Simulation summary

| compound | symmetry | system | functional | remark | result |
|---|---|---|---|---|---|
| tetragonal (P42/nmc) ZrO₂ co-doped with La on 6.25% and Ti on 3.12% of the cation sites, with compensating vacancies on 1.56% of the O sites | - | zero stress, one Zr₂₉La₂TiO₆₃ special quasirandom structure (SQS) | r²SCAN+rVV10 | - | ρ 6.046 g/cc; effective polar vibrational mode frequency 227 cm⁻¹ |
| Ta₂N | P3̄m1 | hydrogen atoms randomly occupying nitrogen lattice sites, N-site fraction 9%, overall site fraction 3.0/100 | PBEsol | - | mass density 15.8 g/cc; relative volume difference from the pristine crystal with the same number of sites (uncertain by 0.5 percentage points or more) -0.5 % |
| RuAl | Pm3̄m | atomic site-swapping disorder, degree of long-range order η = 0.75, 1 for perfect order, 0 for a random alloy | PBEsol | - | mass density 7.91 g/cc; relative volume difference from the pristine crystal with the same number of sites (uncertain by 0.5 percentage points or more) 1.9 % |
| ZrO₂ (polar orthorhombic, No. 29) doped with In and Ta on 6.25% and 6.25% of the cation sites respectively | - | zero stress, one Zr₂₈In₂Ta₂O₆₄ special quasirandom structure (SQS) | r²SCAN+rVV10 | - | ρ 6.402 g/cc; effective polar vibrational mode frequency 304 cm⁻¹ |
| tetragonal P42/nmc HfO₂ with Mg substituting 3.12% of the cation sites and charge-compensating vacancies on 1.56% of the O sites | - | zero stress, one Hf₃₁MgO₆₃ special quasirandom structure (SQS) | r²SCAN+rVV10 | the tetragonal cell is distorted, and is tetragonal only on average | ρ 10.339 g/cc |
| wurtzite Al₀.₇₅Sc₀.₂₅N with 8.33% Ga on the cation sublattice | - | (0001) layer biaxially strained by +3%, one Al₃₂Sc₁₂Ga₄N₄₈ quasirandom cell, no configurational averaging | r²SCAN+rVV10 | - | ρ 3.513 g/cc; effective polar phonon wavenumber perpendicular to c 580 cm⁻¹; effective polar phonon frequency along c 460 cm⁻¹ |
| GaN (wurtzite), Ca content 16.7% and Ti content 16.7% of cation sites | - | (0001) layer biaxially strained by 0%, one Ga₃₂Ca₈Ti₈N₄₈ quasirandom cell, no configurational averaging | r²SCAN+rVV10 | - | ρ 5.048 g/cc; effective polar phonon wavenumber perpendicular to c 506 cm⁻¹; effective polar phonon frequency along c 450 cm⁻¹ |
| amorphous Ir65P35 | - | melt-quenched | PBEsol | a learned potential made the glass | ρ 14.9 g/cc |
| W₂N | I4₁/amd | randomly distributed W vacancies, W-site fraction 18%, overall site fraction 12.0/100 | PBEsol | - | mass density 15.3 g/cc; relative volume difference from the pristine crystal with the same number of sites (uncertain by 0.5 percentage points or more) -3.8 % |
| monoclinic (P21/c) ZrO2 with uncompensated vacancies on 3.12% of the O sites | - | stress-free, Zr32O62 cell | r²SCAN+rVV10 | - | ρ 5.812 g/cc; effective polar vibrational mode frequency 354 cm⁻¹ |
| solid Mo2(C8H18N2)3 (C8H18N2 has SMILES CC(C)[N-]CC[N-]C(C)C) | - | molecular solid crystallizing in C2/c, primitive cell containing 2 formula units | rev-vdW-DF2 | - | mass density 1.352 g/cc; lattice parameter along the unique axis 16.176 Å |
| monoclinic (P21/c) ZrO2 with Gd on 12.5% of the cation sites, Ce on 6.25% of the cation sites and compensating vacancies on 3.12% of the O sites | - | stress-free, one quasi-random Zr26Gd4Ce2O62 cell | r²SCAN+rVV10 | - | ρ 6.079 g/cc; effective polar vibrational mode frequency 321 cm⁻¹ |
| solid Sn(C8H14NS2)2(Me)2 (C8H14NS2 has SMILES CN(C(=S)[S-])C1CCCCC1) | - | molecular solid, orthorhombic Pnma, 4 formula units per unit cell | rev-vdW-DF2 | - | mass density 1.549 g/cc; shortest of the three unit-cell edge lengths 8.753 Å; median(a, b, c) 12.886 Å; longest lattice parameter 19.976 Å |
| polar orthorhombic (Pca21) ZrO2 with Y on 6.25% of the cation sites, Sc on 6.25% of the cation sites and compensating vacancies on 3.12% of the O sites | - | stress-free, one quasi-random Zr28Y2Sc2O62 cell | r²SCAN+rVV10 | a more distorted form of the stress-free polar phase is lower | ρ 5.788 g/cc; effective polar vibrational mode frequency 285 cm⁻¹ |
| solid Al(C8H20N3)Cl2 (C8H20N3 has SMILES CN(C)CC[N-]CCN(C)C) | - | molecular crystal, SG P21/c, 4 f.u./primitive cell, hypothetical packing from the Ga analog, disordered structure modeled as ordered | rev-vdW-DF2 | - | mass density 1.332 g/cc; lattice parameter along the unique axis 13.546 Å |
| Y/H co-substituted tetragonal Hf₀.₅Zr₀.₅O₂ of space group P42/nmc, with Y on 3.12% of cation sites and H on 1.56% of anion sites | - | zero stress, one Zr₁₆Hf₁₅YO₆₃H special quasirandom structure (SQS) | r²SCAN+rVV10 | - | ρ 8.139 g/cc; effective polar vibrational mode frequency 179 cm⁻¹ |